Simulation summary

| formula | case | method | remark | result |
|---|---|---|---|---|
| isolated O⁰–Os⁰ atom pair | Φ = V/V<sub>C</sub>, with V<sub>C</sub> the bare-nucleus Coulomb repulsion, lowest electronic state found | scalar-relativistic r²SCAN | not checked against measurements; lacks spin-orbit coupling, which matters here | screening function φ(1.4 Å) -0.000478; screening function φ(1.5 Å) -0.000806 |
| amorphous Si<sub>3</sub>N<sub>4</sub> with 4.3 × 10¹⁴ F/cm² and 4.3 × 10¹⁴ NH/cm² | reaction N-H* + MoF6 → N-MoF5* + HF, in-plane cell area 1.16 nm², pressure of the gas 10 Pa | transition-state theory on HSE06-D3(BJ)//r²SCAN+rVV10 | r2SCAN+rVV10 missed its lab check on sticking probabilities; its edge-sharing tetrahedra may be unusually reactive; one patch of a glass that a learned potential made; the slab has a lower form; with estimated vibrations | Arrhenius activation energy at 250 °C, relative to the adsorbed state 0.76 eV; log10 k<sub>fwd</sub> (k<sub>fwd</sub> in s⁻¹, adsorbed reactant) at 250 °C 6.2; log10 of the rate constant of the reverse reaction in s⁻¹ at 250 °C 2.4; log10 of the fraction of impinging molecules that react at 250 °C -8.7 |
| gaseous NiCp⁻ | triplet, anion of: (cyclopentadienyl)nickel | r²SCAN-D4//ωB97X-D3(BJ) | the singlet is spin-contaminated, so the true gap is probably about twice this; a ground state's spin is unsure | electronic energy difference (singlet minus triplet) 0.16 eV |
| gaseous Mo(CO)5(PMe3) | name: pentacarbonyl(trimethylphosphine)molybdenum | ωB97M-V//ωB97X-D3(BJ) | more diffuse functions might bind the anion more; the ion is at best metastable | C 2p component of the MO hosting the attached electron after geometry relaxation of the anion 56 %; O 2p component of the MO hosting the attached electron after geometry relaxation of the anion 23 %; P 3s component of the MO hosting the attached electron after geometry relaxation of the anion 6 %; portion of the geometry-optimised anion's extra-electron orbital falling outside the shells occupied in the free atoms 10 %; root-mean-square (RMS) radius of the orbital occupied by the extra electron in the geometry-optimized anion 3.0 Å |